Calculated properties

## orthorhombic ScPdAg (space group Cmcm)
PET-MAD-S 1.6 (machine-learned potential) results
remark: without LO-TO splitting
highest zone-center phonon frequency: 222 cm-1

## 1T-hafnium diselenide (space group P-3m1), uniaxially strained by -1.6% along [1-100]
PET-MAD-S 1.6+D3(BJ) (machine-learned potential) results
remark: without LO-TO splitting
highest zone-center phonon frequency: 234 cm-1

## triclinic TiAgF6 (space group P-1), +0.5% (001) biaxial strain
DFT-r2SCAN results
remark: without LO-TO splitting
highest zone-center phonon frequency: 629 cm-1

## orthorhombic Ru2Cu2Zn3Cd (space group Fmmm), -1% (001) biaxial strain
DFT-r2SCAN results
remark: without LO-TO splitting
highest zone-center phonon frequency: 291 cm-1